Computed values

1. ordered Hf0.75Zr0.25O2 (space group P2/m, monoclinic): r²SCAN (remark: doubtful) conduction-band effective mass 0.97 m_0
2. Rb4HCl3 (space group Cmmm, orthorhombic): r²SCAN maximum first-shell H–neighbour separation r_max 3.183 Å
3. Ti2FeIr2PdAl2 (space group P-4m2, tetragonal), (001) biaxial strain, ε = -1%: HSE12s (remark: doubtful) volume per atom 14.1 Å3/atom
4. La5YIn2N2 (space group I4/mmm): HSE06 single-crystal elastic constant C33 138.3 GPa, single-crystal elastic constant C44 53.30 GPa, VRH Poisson's ratio 0.223, vL (polycrystal) 4.621 km/s, polycrystalline transverse sound velocity 2.757 km/s, θD^el 305.7 K
5. Zr3SnO8 (space group P-43m, cubic): PET-OMat-S+D3(BJ) (machine-learned potential) directionally averaged lattice thermal conductivity κL at 300 K 3.422 W/m·K, directionally averaged lattice thermal conductivity at 300 K without isotope scattering 3.435 W/m·K
6. SiAsS (space group P-1, triclinic), +2.4% [100] uniaxial strain: PET-MAD-S 1.6+D3(BJ) (machine-learned potential) (remark: without LO-TO splitting) highest Γ-point phonon frequency 524 cm^-1
7. Sn7Ge3Si2 (space group P3m1, trigonal): r²SCAN unit-cell parameter a 4.358 Å, c-axis length 21.43 Å, ρ_calc 5.205 g/cm^3, mean distance to the closest neighbouring atom 2.602 Å, Si–neighbour distance averaged over the 4 closest atoms 2.558 Å
8. Cu3Ni3Sn2 (space group Fmmm, orthorhombic), (100) biaxial strain, ε = +1.5%: PBEsol (remark: without LO-TO splitting) highest Γ-point phonon frequency 250 cm^-1
9. Ni3N (space group P6322), -1.2% biaxial strain in the (10-10) plane: PBEsol electronic density of states near the Fermi level (within about 0.2 eV) 0.579 states/eV per atom, strain-induced change in total energy 2.631 meV atom⁻¹, average of the two in-plane principal stresses (tension taken as positive) -3.834 GPa
10. Hf2MoPt (space group P4/mmm, tetragonal): HSE06 electronic density of states near the Fermi level (within about 0.2 eV) 0.518 states/eV per atom, ⟨vF⟩ 5.204 10⁵ m/s
11. Ca2Zn4SiGe3 (space group Amm2, orthorhombic): PET-MAD-S 1.6 (machine-learned potential) heat of formation -0.37 eV per atom
12. Zn8S6SeTe (space group R3m, rhombohedral): PET-OMat-S (machine-learned potential) single-crystal elastic constant C44 25.67 GPa, VRH Poisson's ratio 0.293, vL (polycrystal) 4.781 km/s, polycrystalline transverse sound velocity 2.586 km/s, θD^el 308.2 K
13. ordered In0.25Al0.75N (space group Pm, monoclinic), (010) biaxial strain, ε = +2%: HSE06+BSE BSE refractive index at 589 nm 2.376
14. Li2H4O2BrI (space group Pmm2, orthorhombic): r2SCAN+D3(BJ)-ATM calculated bandgap energy 4.52 eV
15. CsHg4P2As (space group P4/mmm, tetragonal): optB88-vdW heat of formation -0.10 eV per atom
16. Al3Ga2Sb2As3 (space group Cm, monoclinic), (001) biaxial strain, ε = -0.5%: r²SCAN frequency of the lowest Γ-point optical mode (negative values denote imaginary frequencies) 56.32 cm^-1
17. Ge2BiSbTe5 (space group Cm): HSE06 volume per atom 32.3 Å3/atom
18. NbIrPb (space group F-43m, cubic): HSE06 calculated Eg^dir 1.924 eV, reciprocal of the direction-averaged inverse hole effective mass 0.659 m_0
19. BaSr2O3 (space group Immm): HSE06 conduction-band effective mass 0.61 m_0
20. Hg3Zn5S5Se3 (space group P3m1, trigonal): r²SCAN heat of formation -0.63 eV per atom
21. Lu2Se3 (space group R-3c): HSE06 frequency of the lowest Γ-point optical mode (negative values denote imaginary frequencies) 57.67 cm^-1
22. Ga2AlN3 (space group I-4m2), -0.8% uniaxial strain along [110]: r²SCAN frequency of the lowest Γ-point optical mode (negative values denote imaginary frequencies) 178.7 cm^-1, directionally averaged lattice thermal conductivity κL at 300 K 125.6 W/m·K, 300 K lattice thermal conductivity (LTC) transverse to the c axis 144.6 W/m·K, directionally averaged lattice thermal conductivity at 300 K without isotope scattering 138.2 W/m·K
23. Ti2W2C3 (space group C2/m, monoclinic): OFR2 electronic density of states near the Fermi level (within about 0.2 eV) 0.347 states/eV per atom
24. InAl3P2SbAs (space group Amm2): r²SCAN reciprocal of the direction-averaged inverse hole effective mass 0.224 m_0, frequency of the highest optical mode at Γ in the computed cell 387.3 cm^-1, mixing enthalpy with respect to Amm2 InAl3P2As2 and Amm2 InAl3P2Sb2 32.57 meV atom⁻¹
25. TaIr2Cu (space group I4/mmm, tetragonal), (001) biaxial strain, ε = +0.8%: r²SCAN volume per atom 14.5 Å3/atom
26. YScIn2N4 (space group I4/mmm, tetragonal), at a pressure of 8 GPa: PET-OMAD-S (machine-learned potential) (remark: without LO-TO splitting) highest Γ-point phonon frequency 521 cm^-1
27. Mg2ScPb (space group P4/mmm, tetragonal): PET-OMAD-S (machine-learned potential) (remark: without LO-TO splitting) highest Γ-point phonon frequency 241 cm^-1
28. BiSbTe5 (space group Cm), -3% uniaxial strain along [010]: evGW0@r2SCAN calculated bandgap energy 0.85 eV
29. HfPt2Se3Te3 (space group P3m1, trigonal): BEEF-vdW heat of formation -0.48 eV per atom
30. CdAlInSeTe3 (space group P1): r²SCAN orientationally averaged electronic relative permittivity εr,∞ 7.365, polarization-averaged long-wavelength refractive index 2.714
31. AlBNP (space group P3m1), +1.5% biaxial strain in the (0001) plane, other dimensions held: LDA calculated bandgap energy 1.29 eV
32. AsP (space group P-3m1): r2SCAN+D3(BJ) electronic density of states near the Fermi level (within about 0.4 eV) 0.114 states/eV per atom